PBEsol predicts that a (11-20)-oriented surface of Ag3Al4 (R-3m, rhombohedral) (t_film = 5.9 Å) (remark: doubtful: the cells may differ in a second way, such as a distortion that only some of them made, so their differences needn't come from the stated change) has a surface energy per unit area of 1.04 J m-2.
r2SCAN predicts that a (010)-oriented surface of TiNiCu2 (P21/m, monoclinic) (t_film = 7.5 Å) has a surface energy per unit area of 2.02 J m-2.
PBEsol gives a (010)-oriented surface of ordered InP0.25As0.75 (Cm, monoclinic) (t_film = 4.3 Å) a surface energy per unit area of 0.47 J m-2.
HSE06 gives a (010)-oriented surface of V2IrTe6 (C2/m, monoclinic) (t_film = 7.9 Å) (remark: doubtful: it includes the strain energy of another functional's geometry) a surface energy per unit area of 0.78 J m-2.
SevenNet-0 (machine-learned potential) gives a (100)-oriented surface of Fe3Al (I4/mmm, tetragonal) (t_film = 6.0 Å) a surface energy per unit area of 2.01 J m-2.
LDA gives a (100)-oriented surface of Mg2Rh3In (Cmmm, orthorhombic) (t_film = 11.0 Å) (remark: doubtful: it includes the strain energy of another functional's geometry) a surface energy per unit area of 1.88 J m-2.
HISS predicts that a (100)-oriented surface of Li5CuO4 (P-1, triclinic) (t_film = 9.9 Å) (remark: doubtful: it includes the strain energy of another functional's geometry) has a surface energy per unit area of 0.61 J m-2.
r2SCAN gives a (010)-oriented surface of ordered ZnSe0.5Te0.5 (Cm, monoclinic) (t_film = 4.1 Å) a surface energy per unit area of 0.28 J m-2.
PET-OMat-S (machine-learned potential) gives the (11-20) surface of PdAuNiSn2 (P3m1) (6.6 Å film) a surface energy per unit area of 0.72 J m-2.
PET-OMat-S (machine-learned potential) predicts that a (001)-oriented surface of Zr8Si (I4/mmm, tetragonal) (t_film = 4.2 Å) has a surface energy per unit area of 1.25 J m-2.
PET-OMat-S+D3(BJ) (machine-learned potential) gives a (100)-oriented surface of Cs2TiClBr5 (I4mm, tetragonal) (t_film = 14.9 Å) a surface energy per unit area of 0.17 J m-2.
HSE06 gives a (001)-oriented surface of UMoC2 (Pnma, orthorhombic) (t_film = 5.5 Å) (remark: doubtful: it includes the strain energy of another functional's geometry) a surface energy per unit area of 3.25 J m-2.